DFT results

r²SCAN gives Zr6ZnBi (#200) a log moment slope with log volume of -0.19 and a hydrostatic bulk modulus of 99.8 GPa. r²SCAN gives ZrMn2C2 (#164) a log moment slope with log volume of 1.60 and a hydrostatic bulk modulus of 228 GPa.